Simulation summary

| compound | space group | case | functional | remark | result |
|---|---|---|---|---|---|
| Zr3C2Sn MAX phase | - | neutral Vac_Zr center (6-fold site), cell size N_atoms = 36 | SG4 | - | density of states within about 0.4 eV of the Fermi level 0.302 states/eV per atom |
| Au7Ag2In2 | #12 | neutral Vac_Au center (11-fold site), cell size N_atoms = 33 | r2SCAN meta-GGA | - | density of states within about 0.4 eV of the Fermi level 0.297 states/eV per atom |
| Zr3InN2 | P63/mmc | neutral Zr-on-In antisite, 36-atom cell | r2SCAN meta-GGA | - | density of states within about 0.4 eV of the Fermi level 0.442 states/eV per atom |
| SrCaSi4 | #119 | Zr_Ca center, sublattice concentration 1/5 | r2SCAN meta-GGA | - | density of states within about 0.4 eV of the Fermi level 0.278 states/eV per atom |
| Mg2ZrRh | #12 | neutral Rh_Mg center (12-fold site), cell size N_atoms = 32 | DFT (PBEsol) | - | density of states within about 0.4 eV of the Fermi level 0.604 states/eV per atom |
| HfZrPtAu | #99 | - | r2SCAN+SOC | - | density of states within about 0.4 eV of the Fermi level 0.702 states/eV per atom; energy of mixing from HfZrAu2 and HfZrPt2 in the P4mm structure 18.44 meV/atom |
| TiSn3S5Se3 | #1 | neutral Vac_Se center (site 1 of 3), cell size N_atoms = 24 | r2SCAN meta-GGA | doubtful: the average over energy may be far from the value at the Fermi level itself, and can even change the other way | density of states within about 0.4 eV of the Fermi level 0.107 states/eV per atom |
| Ti6IrBi | #200 | Co_Ir center, sublattice concentration 1/4 | N12 | - | density of states within about 0.4 eV of the Fermi level 1.326 states/eV per atom |
| NiAs-type AuSn | - | Li_Au center, sublattice concentration 1/16 | HSEsol | doubtful | density of states within about 0.4 eV of the Fermi level 0.274 states/eV per atom |
| Ta2V3Ni | #166 | neutral Va_Ni center, cell size N_atoms = 24 | OFR2 | - | density of states within about 0.4 eV of the Fermi level 1.181 states/eV per atom |
| TaSi3C4 | Amm2 | Nb substituting for Ta, 1 in 4 | MS-B86bl | - | density of states within about 0.4 eV of the Fermi level 0.269 states/eV per atom |
| Mg2Pt6B | #225 | neutral Vac_B center, cell size N_atoms = 36 | rev-vdW-DF2 | - | density of states within about 0.4 eV of the Fermi level 0.623 states/eV per atom |
| In3B3P5As | #156 | - | DFT (PBEsol) | - | density of states within about 0.4 eV of the Fermi level 0.154 states/eV per atom |
| MgLa5Sc2 | #107 | - | HSE06 hybrid DFT | - | density of states within about 0.4 eV of the Fermi level 0.967 states/eV per atom |
| Zr5Te6 | #164 | Cl_Te center (site 1 of 3), sublattice concentration 1/18 | r2SCAN-L | - | density of states within about 0.4 eV of the Fermi level 0.614 states/eV per atom |
| AgAl | #227 | Zn_Al center, sublattice concentration 1/16 | HSE06 hybrid DFT | - | density of states within about 0.4 eV of the Fermi level 0.313 states/eV per atom |